Computed values

Q: What does transition-state theory on rev-vdW-DF2//r2SCAN+rVV10 (no better than guessing on published processes) give for the initial uptake of (ethylcyclopentadienyl)(pyrrolyl)ruthenium with no inhibitor on bare TiN(100) substrate compared with an amorphous Si3N4 substrate exposing 4.3 NH2 and 4.3 NH sites per nm² (precursor gas at 10 Pa) (remark: this method missed its lab check on sticking probabilities; first steps on ideal surfaces, not a film's selectivity; one patch of a glass that a learned potential made; the slab has a lower form; this approach missed its lab check on selectivity; uptake on Si3N4 may be too high; uptake on TiN(100) may be too high)?
A: The log10 of the uptake rate on TiN(100) over that on Si3N4 (150 °C) is 9.0, the log10 of the uptake rate on TiN(100) over that on Si3N4 (250 °C) is 7.4 and the log10 of the uptake rate on TiN(100) over that on Si3N4 (350 °C) is 6.3.